According to r²SCAN, ScRu4Sn6 in I-42m has an electrons per atom (filled shells, Sn 5p) of 2.5 and a band centre from the Fermi level (filled shells, Sn 5p) of -2.81 eV. According to r²SCAN, TiTa2Mo6 in P-31m has an energy of formation of -0.12 eV/atom.